Calculated properties

r2SCAN+rVV10 predicts that NiPb3P4 in I-42m has an average volume per atom of 24.9 Å3/atom.
PET-OMAD-S (machine-learned potential) gives Sn2Ge3Se3Te2 in R3m (uniaxially strained by +2.4% along [010]) an average volume per atom of 25.5 Å3/atom.